Formula & Space group & System & Functional & Remark & Fermi contact hyperfine parameter a of ¹¹⁵In [MHz] & b(¹¹⁵In) (A∥ = a + 2b) [MHz] \\
\hline
bixbyite In2O3 & Ia-3 & Zn–Ga defect pair (Zn_{In}–Ga_{In}), charge 0, spin 1/2, on the In site with 6 O at a mean 2.18 Å and the In site with 6 O at a mean 2.19 Å, about C1 symmetry, nucleus: In with 6 O at 2.13 to 2.21 Å, 2.21 Å from the atom with the most spin & HSE06 & a lower, rearranged state exists; the isotropic part lacks core polarization & -104 & -2.89 \\